1. oxygen on a monolayer of Os on Au(111) at -3% strain: r²SCAN (VASP, free layers: 3, k points: 16, layers: 6) O adsorption energy at 1/4 ML coverage -3.60 eV
2. Σ17(223) Cu GB with S_Cu at the loose site: PET-MAD (a learned potential) E_seg per defect 0.0600 eV, excess free volume 0.778 Å
3. Ge hopping along Si⁰-Ge(for Si³⁺)-CH2(for O) at a Si(110)/SiO2 interface, model G (entry 8: Si-Si 2.37 Å, Si-O-Si 130°) at +4.0% strain: PET-MAD (a learned potential) total-energy change for the migration step -0.130 eV
4. O/Ir(1 ML)/Os/Ru(0001) (ε = +1.35%): the mean of r²SCAN and BEEF-vdW O adsorption energy at 1/4 ML coverage -1.45 eV, E_ads(O) from 1/4 to 1/2 ML -1.13 eV, E_ads(O) from 1/2 to 1 ML -0.21 eV, ΔE for exchanging the top two layers in the presence of oxygen -0.11 eV atom⁻¹
5. F hopping along Si³⁺-O-Si⁴⁺ at a Si(111)/SiO2 interface, model B (across 22: Si-O-Si 137°) at -2.4% strain with charge -1: HSE06 (CP2K, on relaxed structures, arrangements: 3, auxiliary basis: admm-tz2p, cutoff ry: 1200, force limit: 0.02) E_form vs. the atom in crystalline Si and a host of equal charge -2.30 eV
6. Sb_Si at the a-Mo0.33Si0.67/Si contact (plane 2, site 1, 4 Si neighbours, sample 4): r2SCAN V_doped − V_undoped 8.33 Å3, residual energy after dopant removal 0.00067 eV, residual volume change after dopant removal (absolute value) 0.18 Å3
7. C migration along the NH–Si⁴⁺–O path (NH replacing O) at the Si(001)/SiO2 interface (model A, around site 30, Si–O–Si angles of 161° and 154°): HSE06 (CP2K, on relaxed structures) total-energy change for the migration step 1.76 eV
8. (10-13) grain boundary in Ru with interstitial O at site 1: r2SCAN E_seg per defect -1.30 eV, excess free volume 0.447 Å